{"formula": "the reaction cyclo[C(CHC)CHCHCHCHCH]* → cyclo[C(CHC)CHCCHCHCH]* + H* on Ru(10-11)", "xc": "optB88-vdW//rev-vdW-DF2", "remark": "the same calculation in rev-vdW-DF2 missed its lab check", "Ea from the adsorbed reactant [eV]": 0.96}
{"formula": "*CH2CN → *CHCN + *H over Mo(110)", "xc": "r²SCAN+rVV10//rev-vdW-DF2", "remark": "the same calculation in rev-vdW-DF2 missed its lab check", "Ea from the adsorbed reactant [eV]": 0.67}
{"formula": "elementary step CH3CH(CH3)NCH2* → CH3CH(CH3)NCH* + H* at the Al/Ni-terminated (110) surface of NiAl", "xc": "optB88-vdW//rev-vdW-DF2", "remark": "the same calculation in rev-vdW-DF2 missed its lab check", "Ea from the adsorbed reactant [eV]": 0.52, "energy of the activated complex relative to the reactant in the gas phase [eV]": -0.77}
{"formula": "CH2CH(CH)O* fragmentation step giving CH2CHO* + CH* on an Ir(111) slab", "xc": "r²SCAN+rVV10//rev-vdW-DF2", "remark": "the same calculation in rev-vdW-DF2 missed its lab check", "Ea from the adsorbed reactant [eV]": 0.37}